DFT results

1. monoclinic HfO₂(001) slab supported on non-crystalline SiO₂, interstitial H (charge +1; 0.4 Å into the amorphous SiO2 from the interface; nearest its centre are H at 0.0 Å, O at 1.0 Å and O at 2.2 Å) in a stack: PBEsol on HSE06 geometries (remark: atoms' shifts narrowly missed their lab check; one small model of the interface) defect-induced initial-state O 1s binding-energy shift averaged over 2 atoms 3.7 Å from the defect center 0.38 eV, initial-state Hf 4f BE with the defect minus that without it, for one atom 3.7 Å from the defect center 0.27 eV